{"formula": "roquesite (copper indium disulfide)", "case": "under biaxial strain of +2% in the (001) plane", "xc": "SOGGA", "strain energy per atom [meV atom⁻¹]": 3.380, "avg. in-plane stress (+ = tension) [GPa]": 1.357}
{"formula": "SrZn2F6", "sg": "P-31m", "case": "+2% uniaxial strain along [1-100], other dimensions held", "xc": "PBEsol", "strain energy per atom [meV atom⁻¹]": 1.946, "σ_uniaxial (tensile > 0) [GPa]": 2.187}